Computed values

Formula, Space group, System, Theory, Remark, Result
zinc-blende CdTe, F-43m, "F on Te's site, in its lowest form at each charge", DFT-HSE06, a charge isn't stable at this strain; not checked against measurements, "E_f(strained) − E_f(unstrained) for q = -1 at E_F = E_VBM, hydrostatic ΔV/V_0 = +1.5% 115 meV; change in defect formation energy at +2% biaxial strain in the (001) plane, most favorable orientation, charge state -1, Fermi level at the VBM -48 meV"
GaAs, -, "magnesium–hydrogen complex (Mg_Ga–H_i), in its lowest form at each charge", DFT-HSE06, the pair may not be bound; a charge isn't stable at this strain, "E_f(strained) − E_f(unstrained) for q = -2 at E_F = E_VBM, hydrostatic ΔV/V_0 = +1.5% -73 meV; change in defect formation energy at +2% biaxial strain in the (001) plane, most favorable orientation, charge state -2, Fermi level at the VBM -405 meV; formation enthalpy change of the defect in charge state -2 with uniaxial loading along [110] to +1% strain, preferred orientation, Fermi energy at the valence-band edge -110 meV"